Calculated properties

HSE06 run on BaZnPuO5 (C2/c) finished: theoretical E_gap = 2.5 eV
r2SCAN run on LiScNiPb (F-43m) finished: theoretical E_gap = 0.4 eV
r2SCAN run on HfRh4 (I4/m) finished: theoretical E_gap = 0.0 eV
r²SCAN+rVV10 run on C16H6Cl2N4 (P21/c) finished: theoretical E_gap = 1.6 eV
HSE06 run on LaCo2GeN (Cmcm) finished: theoretical E_gap = 0.0 eV
HSE06 run on Ba2(C2HO4)2(C2O4)·2H2O (P21/c) finished: theoretical E_gap = 4.6 eV
HSE06 run on BaPbOsO6 (P312) finished: theoretical E_gap = 1.2 eV
r²SCAN+rVV10 run on C9H12N8 (P-1) finished: theoretical E_gap = 3.1 eV
HSE06 run on Sc3PaS6 (P21/m) finished: theoretical E_gap = 0.0 eV
r2SCAN run on CaNi2Zn3 (P6/mmm) finished: theoretical E_gap = 0.0 eV
GW (G0W0 from r²SCAN) run on BaSrNF (R3m) finished: theoretical E_gap = 2.9 eV
HSE06 run on LiSrLaTeO6 (F-43m) finished: theoretical E_gap = 5.5 eV
r2SCAN run on Ba2In3Ga4Sn (P-4m2) finished: theoretical E_gap = 0.0 eV
HSE06 run on MnSbTe2I (C2/m) finished: theoretical E_gap = 1.6 eV
HSE06 run on TlMnPuSe3 (Cmcm) finished: theoretical E_gap = 2.4 eV
r2SCAN run on Hf2PdZn (P4/mmm) finished: theoretical E_gap = 0.0 eV